According to r2SCAN, Pt substituting for Si in 3C-silicon carbide (energetically preferred configuration in each charge state) (remark: the spin is unsure; not checked against measurements) has a transition level above valence band (0/-1) of 1.42 eV, a pressure coefficient of the transition level's height above the valence band (0/-1) of 5 meV/GPa and a pressure coefficient of the transition level's depth below the conduction band (0/-1) of -8 meV/GPa.

At the r2SCAN+rVV10 with HSE06 band edges + a hydrogenic model with r2SCAN's band mass level, the Li interstitial in ordered AlSb₀.₅As₀.₅ [P4̄m2] (ordered alloy) (remark: a lower state may be missing; spin-orbit coupling matters here, and is left out) shows a transition level above valence band (+1/0) of 1.31 eV and a transition level below conduction band (+1/0) of 0.02 eV.

According to HSE06, Ca on Ga's site next to interstitial Ga in wurtzite GaN [P63mc] (in its lowest form at each charge) (remark: not checked against measurements) has a transition level above valence band (+2/0) of 3.07 eV, a pressure coefficient of the transition level's height above the valence band (+2/0) of 27 meV/GPa and a pressure coefficient of the transition level's depth below the conduction band (+2/0) of 12 meV/GPa.

At the HSE06 level, Hf substituting for Al paired with Ti substituting for Al in wurtzite aluminum nitride [P6₃mc] (energetically preferred configuration in each charge state) (remark: the spin is unsure; not checked against measurements) shows a transition level above valence band (0/-1) of 5.02 eV, a pressure coefficient of the transition level's height above the valence band (0/-1) of 14 meV/GPa and a pressure coefficient of the transition level's depth below the conduction band (0/-1) of 30 meV/GPa.

At the r2SCAN with HSE06 band edges level, Au substituting for In in ordered In₀.₁₂₅Al₀.₈₇₅N [Cm] (ordered alloy) (remark: spin-orbit coupling matters here, and is left out; less sure for a partly filled d or f shell; a charge may not be stable; the host's gap may be too narrow) shows a transition level above valence band (+2/+1) of 0.21 eV and a transition level below conduction band (+2/+1) of 4.32 eV.

At the HISS level, Ga substituting for Al paired with the H interstitial in corundum (alumina) (net spin moment: 0 μB for charge -1, 1 μB for charge -2) (remark: this method missed its lab check) shows a transition level above valence band (-1/-2) of 8.57 eV and a transition level below conduction band (-1/-2) of 0.87 eV.

When Si (Fd-3m) is measured, the defect level below the conduction band is 0.24 eV (for Ir, acceptor, substitutional, DLTS). At the HISS level, Ir at a substitutional site in diamond cubic silicon (net spin moment: 1 μB for charge 0, 0 μB for charge -1) (remark: this method missed its lab check) shows a transition level above valence band (0/-1) of 1.12 eV and a transition level below conduction band (0/-1) of 0.30 eV.

At the HSE06 level, La on Zr's site in HfZrO4 [P-1] (an ordered alloy) (remark: less sure for a partly filled d or f shell; the host's gap may be too narrow; not checked against measurements) shows a transition level above valence band (+1/-1) of 1.01 eV.